DFT results

Compound	Space group	System	Functional	Remark	Defect formation energy [eV]
tetragonal Ta4WMo5	No. 123	neutral vacancy on the molybdenum sublattice (site 1 of 3), 40-atom cell, μi = μi(pure element)	DFT (PBEsol)	-	3.50
tetragonal CaYPt2	No. 123	neutral vacancy on the platinum sublattice, 32-atom cell, μi = μi(pure element)	BEEF-vdW	doubtful: it includes the strain energy of another functional's geometry	2.02
Ca2Pt3CuAs4	P-4m2	neutral As vacancy (site 1 of 3), 30-atom cell, from the pure elements	PET-OMat-S (machine-learned potential)	-	0.70
MnRhNiGa	F-43m	neutral Mn vacancy, 32-atom cell, from the pure elements	SevenNet-0 (machine-learned potential)	-	1.32
trigonal GaAlAs2	No. 156	neutral vacancy on the aluminum sublattice (site 2 of 3), 36-atom cell, μi = μi(pure element)	optB88-vdW	doubtful: it includes the strain energy of another functional's geometry	3.61
orthorhombic Ca2CoCuN2	No. 47	neutral vacancy on the nitrogen sublattice (next to 2 Co), 24-atom cell, μi = μi(pure element)	r2SCAN meta-GGA	doubtful	4.23
monoclinic Ge10SiC	No. 8	neutral vacancy on the germanium sublattice (site 4 of 10), 36-atom cell, μi = μi(pure element)	AM05	doubtful: it includes the strain energy of another functional's geometry	2.16
trigonal Ga4Al2As3Sb3	No. 156	neutral vacancy on the arsenic sublattice (site 3 of 3), 36-atom cell, μi = μi(pure element)	r2SCAN+rVV10	doubtful: it includes the strain energy of another functional's geometry	4.33
ZrSnS3Se	Imm2	neutral Sn vacancy, 24-atom cell, from the pure elements	PET-MAD-S 1.6 (machine-learned potential)	-	3.52
orthorhombic Hg8STe7	No. 42	neutral mercury interstitial, 32-atom cell, μi = μi(pure element)	r2SCAN+D4	doubtful: it includes the strain energy of another functional's geometry	1.25
Mg3Cd5Te8	Pm	neutral Mg vacancy (site 2 of 3), 32-atom cell, from the pure elements	HSE06 hybrid DFT	doubtful: it includes the strain energy of another functional's geometry	4.55
In5AlP4Sb2	Pmm2	neutral Sb-on-In antisite (next to 3 P and 1 Sb), 24-atom cell, from the pure elements	PET-OMat-S (machine-learned potential)	-	1.52
trigonal YSc3In2N6	No. 156	neutral interstitial fluorine, 48-atom cell, μi = μi(pure element)	r2SCAN+D3(BJ)	-	0.09
hexagonal CrB2	No. 194	neutral vacancy on the boron sublattice (site 1 of 3), 48-atom host supercell, B-rich regime	r2SCAN meta-GGA	-	1.37
tetragonal Co2NiCuAl4	No. 123	neutral antisite nickel on the copper sublattice, 32-atom cell, μi = μi(pure element)	r2SCAN meta-GGA	doubtful: it includes the strain energy of another functional's geometry	-0.97
Ti2V8GeSi5	P1	neutral Ti vacancy, 32-atom cell, from the pure elements	HSE06 hybrid DFT	doubtful: it includes the strain energy of another functional's geometry	1.38